| formula | symmetry | system | theory | electronic density of states near the Fermi level (within about 0.2 eV) [states/eV per atom] | strain-induced change in total energy [meV/atom] | half-trace of the in-plane stress tensor (compression negative) [GPa] |
|---|---|---|---|---|---|---|
| Ni2 Si2 Yb1 | I4/mmm, no. 139 | -0.75% biaxial strain in the (100) plane | PBEsol | 1.382 | 1.202 | -1.816 |